First-principles data

1. reaction Ru(acac)3* → Ru(CH3C(O)CHC(CH2)O)(acac)2* + H* on Ru(10-15) predosed with 5.9 Al per nm², 1.69 nm² cell, acac: acetylacetonate: rev-vdW-DF2 (remark: this method missed its lab check on clean surfaces' barriers) TS energy vs. gas-phase reactant -2.80 eV